Crystal & System & Method & Remark & Minimum removal energy over the sites sampled, any ligands coming from the surface [eV] \\
\hline
initially bare Cu(111), after adsorbing 6.1 Cl per nm² & removal of one surface atom as Cu(g), 0.66 nm² cell & r2SCAN+rVV10 & not checked against measurements; an upper bound & 4.63 \\
initially bare bixbyite Y2O3(111), after adsorbing 6.2 HCl per nm² & removal of one surface atom as YCl3(g), 1.94 nm² cell & RPBE//r2SCAN+rVV10 & not checked against measurements; a rebuilt layer, which a real surface needn't reach; an upper bound & 3.92 \\
initially clean wurtzite ZnO (10-10) with 4.5 O per nm² replaced by F at 2 F per O & removal of one surface atom as ZnF2(g), lateral cell area of 1.34 nm² & r2SCAN+rVV10 & not checked against measurements; an upper bound & 3.78 \\
Cl/InP(110) with 5.4 Cl atoms nm⁻² adsorbed on the originally clean surface & removal of one surface atom as PCl3(g), lateral cell area of 1.47 nm² & rev-vdW-DF2//r2SCAN+rVV10 & not checked against measurements; a rebuilt layer, which a real surface needn't reach; an upper bound & 2.79 \\
Si0.5Ge0.5(100)-(2×1), with one H on each dimer atom, after replacing 4.9 H per nm² by Br & removal of one surface atom as SiBr(g), lateral cell area of 1.23 nm² & RPBE//r2SCAN+rVV10 & not checked against measurements; an upper bound; one random arrangement of the alloy & 4.28 \\
surface of amorphous InGaZnO4, initially clean, with HBr adsorbed at an areal density of 7.7 nm⁻² & removal of one surface atom as InBr3(g), lateral cell area of 1.16 nm² & r2SCAN+rVV10 & not checked against measurements; a rebuilt layer, which a real surface needn't reach; an upper bound; one patch of a glass that a learned potential made & 2.26 \\
amorphous HfO2 with 6.7 OH per nm², after adsorbing 1.7 HCl per nm² & removal of one surface atom as H2O(g), 1.20 nm² cell & RPBE//r2SCAN+rVV10 & not checked against measurements; an upper bound; one patch of a glass that a learned potential made & 0.41 \\
rutile-type TiO2(110) slab with 5.2 HF per nm² adsorbed on its originally bare surface & removal of one surface atom as H2O(g), lateral cell area of 1.15 nm² & HSE06//r2SCAN+rVV10 & not checked against measurements; a rebuilt layer, which a real surface needn't reach; an upper bound; sensitive to the slab's thickness & 0.88 \\
Br-exchanged Si(110):H (one H per top Si atom) with 7.2 H per nm² converted to Br & removal of one surface atom as SiBr4(g), lateral cell area of 1.25 nm² & rev-vdW-DF2//r2SCAN+rVV10 & not checked against measurements; a rebuilt layer, which a real surface needn't reach; an upper bound & 4.70 \\
OH-terminated α-cristobalite SiO2(101) (4.9 single Si-OH per nm²) after uptake of 4.9 HF per nm² & removal of one surface atom as SiF4(g), lateral cell area of 1.63 nm² & r2SCAN+rVV10 & not checked against measurements; an upper bound & 5.04 \\
4H-SiC(0001), with one H on each top Si atom, after adsorbing 4.1 HCl per nm² & removal of one surface atom as CCl4(g), 0.98 nm² cell & r2SCAN+rVV10 & not checked against measurements; a rebuilt layer, which a real surface needn't reach; an upper bound; on the hexagonally stacked one of this polytype's two terraces & 11.69 \\
AlN(10-10), with one NH2 on each top Al and one H on each top N, after adsorbing 4.3 HCl per nm² & removal of one surface atom as AlCl3(g), lateral cell area of 0.93 nm² & RPBE//r2SCAN+rVV10 & not checked against measurements; an upper bound & 1.82 \\
initially bare TiN(100), after replacing 2.8 N per nm² by 2 O each & removal of one surface atom as NO(g), lateral cell area of 0.71 nm² & r2SCAN+rVV10 & not checked against measurements; a rebuilt layer, which a real surface needn't reach; an upper bound & 8.22 \\
Al(111) slab, initially bare, with Br surface coverage of 14.5 atoms per square nanometre & removal of one surface atom as AlBr3(g), lateral cell area of 0.83 nm² & rev-vdW-DF2//r2SCAN+rVV10 & not checked against measurements; a rebuilt layer, which a real surface needn't reach; an upper bound & 0.26 \\
Mo(100) slab, initially bare, with F surface coverage of 20.2 atoms per square nanometre & removal of one surface atom as MoF6(g), lateral cell area of 0.79 nm² & RPBE//r2SCAN+rVV10 & not checked against measurements; a rebuilt layer, which a real surface needn't reach; an upper bound; r2SCAN+rVV10's magnetism here may be an artefact & 0.22 \\
initially bare MgO(100), after adsorbing 5.7 HCl per nm² & removal of one surface atom as MgCl2(g), 1.41 nm² cell & r2SCAN+rVV10 & not checked against measurements; a rebuilt layer, which a real surface needn't reach; an upper bound & 3.15 \\
initially bare Ge(100), with buckled dimers (p(2×2)), after adsorbing 4.7 HCl per nm² & removal of one surface atom as GeCl2(g), 1.28 nm² cell & HSE06//r2SCAN+rVV10 & not checked against measurements; a rebuilt layer, which a real surface needn't reach; an upper bound & 1.88 \\
hydroxyl-covered β-Ga2O3(010) (5.8 bridging and 5.8 terminal OH/nm²) after OH-to-Cl ligand exchange at 11.6 sites/nm² & removal of one surface atom as GaCl3(g), lateral cell area of 1.37 nm² & RPBE//r2SCAN+rVV10 & not checked against measurements; a rebuilt layer, which a real surface needn't reach; an upper bound & 0.13 \\
initially bare NiAl(110), after adsorbing 4.3 H per nm² & removal of one surface atom as Ni(g), 0.92 nm² cell & r2SCAN+rVV10 & not checked against measurements; an upper bound & 5.81 \\
initially clean bixbyite In2O3(111) with 5.1 O atoms per nm² each replaced by 2 Br & removal of one surface atom as InBr3(g), lateral cell area of 1.78 nm² & rev-vdW-DF2//r2SCAN+rVV10 & not checked against measurements; a rebuilt layer, which a real surface needn't reach; an upper bound & 0.84 \\
H adsorbed on clean diamond C(100)-2×1 with unbuckled dimers, 2.0 atoms/nm² & removal of one surface atom as CH2(g), lateral cell area of 1.01 nm² & HSE06//r2SCAN+rVV10 & not checked against measurements; an upper bound; r2SCAN+rVV10's magnetism here may be an artefact & 10.73 \\
β-Si3N4(0001) (6.0 NH2/nm², 6.0 NH/nm²) after uptake of 0.7 HCl/nm² & removal of one surface atom as NH3(g), lateral cell area of 1.50 nm² & RPBE//r2SCAN+rVV10 & not checked against measurements; an upper bound & 0.02 \\
hydroxylated monoclinic ZrO2(-111) with 4.5×10¹⁴ bridging OH/cm², after adsorbing 6.0×10¹⁴ HF/cm² & removal of one surface atom as ZrF4(g), lateral cell area of 1.33 nm² & HSE06//r2SCAN+rVV10 & not checked against measurements; a rebuilt layer, which a real surface needn't reach; an upper bound & 4.44 \\
restructured surface of fluorine-containing amorphous Al2O3 following uptake of 3.6 HF per nm² & removal of one surface atom as H2O(g), lateral cell area of 1.11 nm² & RPBE//r2SCAN+rVV10 & not checked against measurements; a rebuilt layer, which a real surface needn't reach; an upper bound; one patch of a glass that a learned potential made & 0.89 \\
MoS2 monolayer with an H adatom density of 2.9 nm⁻² & removal of one surface atom as SH(g), lateral cell area of 1.40 nm² & HSE06//r2SCAN+rVV10 & not checked against measurements; an upper bound & -0.99 \\
GaN(0001) surface with 3/4 ML OH and 1/4 ML H2O atop Ga, after substitution of F for 2.9 OH per nm² & removal of one surface atom as GaF3(g), lateral cell area of 1.05 nm² & HSE06//r2SCAN+rVV10 & not checked against measurements; an upper bound; the polar slab has an unscreened field; the starting surface has a lower form & 6.71 \\